Sr2Cd6Sn3 (space group P-62m); PBEsol; formation energy from the elements: -0.32 eV/atom
RbTlS4 (space group P4/nbm), (001) surface; r²SCAN+rVV10 (remark: perhaps lowered by a distortion); surface energy: 0.31 J/m²
thortveitite-type indium digermanate (space group C2/m, No. 12); HSE06; calculated band gap: 3.86 eV [measured: band gap 4.43 eV]
lanthanum oxyselenide (La2O2Se) (space group P-3m1, No. 164); HSE06; magnetic moment: 0.00 μ_B/atom